crystal  system  method  remark  long-range migration barrier from the deepest site (charge +1) [eV]
interstitial H in amorphous In-W-Zn oxide (In:W:Zn = 3:1:2)  155-atom sample no. 1  DFT-r2SCAN  a learned potential made the glass; the activation energy is too high, to judge by measurements on In-Ga-Zn oxides  1.16
interstitial H in amorphous In2O3 (in cells of 150 atoms)  150-atom supercell, sample 4  HISS  a learned potential made the glass; the activation energy is too high, to judge by measurements on In-Ga-Zn oxides  1.46
H interstitial in amorphous In-Sn-Zn-O (In:Sn:Zn = 1:1:1)  150-atom supercell, sample 6  DD-PBE0  a learned potential made the glass; the activation energy is too high, to judge by measurements on In-Ga-Zn oxides  1.49
H at an interstitial site in amorphous Ga-Zn oxide (Ga:Zn = 1:2 at. ratio)  156-atom supercell, sample 3  HISS  a learned potential made the glass; the activation energy is too high, to judge by measurements  1.69
H at an interstitial site in amorphous In-Sn oxide (In:Sn = 5:1 at. ratio)  155-atom supercell, sample 4  DFT-HSE06  a learned potential made the glass; the activation energy is too high, to judge by measurements on In-Ga-Zn oxides  1.52